optPBE-vdW run on kesterite-type Cu2ZnGeTe4, +1.5% uniaxial strain along [001], other dimensions held finished: strain energy E_s = 1.160 meV per atom, σ_uniaxial (tensile > 0) = 0.924 GPa
MACE-MPA-0 (machine-learned potential) run on UFe2P2 in P4/nmm, no. 129, +1.5% biaxial strain in the (001) plane, other dimensions held finished: strain energy E_s = 6.780 meV per atom, mean in-plane stress (negative in compression) = 5.138 GPa
PET-MAD-S 1.6+D3(BJ) (machine-learned potential) run on CdHg4Se5 in I-4, no. 82, -4.5% biaxial strain in the (001) plane finished: strain energy E_s = 12.20 meV per atom, mean in-plane stress (negative in compression) = -1.655 GPa
PET-OMAD-S+D3(BJ) (machine-learned potential) run on CdI2-type SiS2, +6.75% shear strain between [0001] and [11-20] finished: strain energy E_s = 3.841 meV per atom, shear stress σ_s = 0.988 GPa
SevenNet-l3i5 (machine-learned potential) run on scheelite-type PbWO4 in I41/a, -0.5% uniaxial strain along [001] finished: strain energy E_s = 0.072 meV per atom, σ_uniaxial (tensile > 0) = -0.282 GPa
DFT-PBEsol run on beta-PbO2, +3% biaxial strain in the (001) plane finished: strain energy E_s = 10.71 meV per atom, mean in-plane stress (negative in compression) = 4.182 GPa
SG4 run on FeRu3Al12 in Amm2, no. 38, -2.25% biaxial strain in the (001) plane finished: strain energy E_s = 13.04 meV per atom, mean in-plane stress (negative in compression) = -5.706 GPa
MEAM (force field) run on Fe5CoNi2 in I4/mmm, no. 139, +1% biaxial strain in the (001) plane finished: strain energy E_s = 1.224 meV per atom, mean in-plane stress (negative in compression) = 1.584 GPa
PET-OMat-S (machine-learned potential) run on MoCrSb4 in Cm, -1.2% biaxial strain in the (001) plane finished: strain energy E_s = 3.490 meV per atom, mean in-plane stress (negative in compression) = -2.363 GPa
DFT (r2SCAN) run on K2SiAsP in Ima2, no. 46, -1.6% uniaxial strain along [001] finished: strain energy E_s = 0.815 meV per atom, σ_uniaxial (tensile > 0) = -0.564 GPa
DFT (r2SCAN) run on Cd5Hg3Se6Te2 in R3m, no. 160, -0.75% uniaxial strain along [1-100] finished: strain energy E_s = 0.179 meV per atom, σ_uniaxial (tensile > 0) = -0.272 GPa
r2SCAN+D3(BJ)-ATM run on Zr2TiS2Se4 in P3m1, +2% biaxial strain in the (0001) plane, other dimensions held finished: strain energy E_s = 8.394 meV per atom, mean in-plane stress (negative in compression) = 2.788 GPa
DFT (r2SCAN) run on Sr2Cu2ZrSe5 in C2/m, no. 12, +1.5% uniaxial strain along [010] finished: strain energy E_s = 1.618 meV per atom, σ_uniaxial (tensile > 0) = 1.510 GPa
DFT-PBEsol run on Ga7AlN4P4 in P3m1, no. 156, +2.25% shear strain between [0001] and [11-20] finished: strain energy E_s = 1.220 meV per atom, shear stress σ_s = 1.122 GPa
PET-MAD-S 1.6+D3(BJ) (machine-learned potential) run on MgPbSSe in P-6m2, no. 187, +1.6% biaxial strain in the (0001) plane, other dimensions held finished: strain energy E_s = 4.684 meV per atom, mean in-plane stress (negative in compression) = 1.964 GPa
PET-OMat-S (machine-learned potential) run on AsTe in Fm-3m, no. 225, +3.6% shear strain between [001] and [110] finished: strain energy E_s = 1.013 meV per atom, shear stress σ_s = 0.318 GPa
DFT (LDA) run on KSbF6 in Fm-3m, +0.5% uniaxial strain along [001] finished: strain energy E_s = -0.135 meV per atom, σ_uniaxial (tensile > 0) = 0.289 GPa
rigid-ion Morse (force field) run on high-pressure clinoenstatite (MgSiO3), +1.8% shear strain between [001] and [010] finished: strain energy E_s = 0.781 meV per atom, shear stress σ_s = 1.253 GPa
PET-OMat-S (machine-learned potential) run on Ba2Li6In in P-3m1, no. 164, +3% uniaxial strain along [0001], other dimensions held finished: strain energy E_s = 2.068 meV per atom, σ_uniaxial (tensile > 0) = 0.706 GPa
DFT (r2SCAN) run on BaOsGeO6 in P312, +1.2% shear strain between [1-100] and [11-20] finished: strain energy E_s = 0.355 meV per atom, shear stress σ_s = 0.665 GPa
DFT (LDA) run on Sr3BiO6 in R-3, no. 148, +1% uniaxial strain along [0001], other dimensions held finished: strain energy E_s = 0.476 meV per atom, σ_uniaxial (tensile > 0) = 1.006 GPa
r2SCAN+D3(BJ) run on AgGaP2Se6 in P-31c, +1% biaxial strain in the (0001) plane, other dimensions held finished: strain energy E_s = 1.827 meV per atom, mean in-plane stress (negative in compression) = 1.322 GPa
vdW-DF3-opt1 run on nevskite (BiSe), -0.75% uniaxial strain along [1-100] finished: strain energy E_s = 0.180 meV per atom, σ_uniaxial (tensile > 0) = -0.325 GPa
DFT (LDA) run on C4H6 in C2/m, no. 12, -1.5% biaxial strain in the (001) plane finished: strain energy E_s = 0.430 meV per atom, mean in-plane stress (negative in compression) = -0.629 GPa
rVV10 run on C10H10O2S2 in C2/c, no. 15, +0.75% biaxial strain in the (010) plane finished: strain energy E_s = 0.120 meV per atom, mean in-plane stress (negative in compression) = 0.228 GPa
DFT (r2SCAN) run on Sr6Ca6SnSi5 in P-6, no. 174, -0.75% biaxial strain in the (0001) plane finished: strain energy E_s = 0.986 meV per atom, mean in-plane stress (negative in compression) = -0.618 GPa
rigid-ion Morse (force field) run on ScZn3AlO6 in R3m, no. 160, -1.5% biaxial strain in the (11-20) plane finished: strain energy E_s = 3.783 meV per atom, mean in-plane stress (negative in compression) = -3.627 GPa
PET-OMat-S (machine-learned potential) run on Mg2NiAl in P6_3/mmc, no. 194, -1.5% uniaxial strain along [1-100] finished: strain energy E_s = 1.237 meV per atom, σ_uniaxial (tensile > 0) = -1.613 GPa
GFN1-xTB (tight binding) run on γ-Si3N4 in Fd-3m, +3% biaxial strain in the (111) plane finished: strain energy E_s = 27.52 meV per atom, mean in-plane stress (negative in compression) = 15.45 GPa
PET-OMat-S (machine-learned potential) run on Heusler VFe2Al, +0.5% biaxial strain in the (001) plane finished: strain energy E_s = 0.770 meV per atom, mean in-plane stress (negative in compression) = 2.149 GPa
MACE-MPA-0 (machine-learned potential) run on SrMn2N3 in Cmcm, -2.25% biaxial strain in the (010) plane finished: strain energy E_s = 5.352 meV per atom, mean in-plane stress (negative in compression) = -2.848 GPa
r2SCAN+rVV10 run on Ge2BiSc3Te8 in Pm, +1% uniaxial strain along [010] finished: strain energy E_s = 0.495 meV per atom, σ_uniaxial (tensile > 0) = 0.581 GPa